Calculated properties

With r²SCAN+rVV10, we obtain for ClF3 on clean Ni(111) (coverage 1.20 per nm², reacted: split into Cl (on Ni) and 3 × F (on Ni), 3 Cl-F bonds opened) a Bader charge of the adsorbate, summed over its original atoms of -2.54 e, an adsorption-induced work function change of 0.55 eV and an absolute value of the Hirshfeld magnetic moment on the adsorbate of 0.31 μB.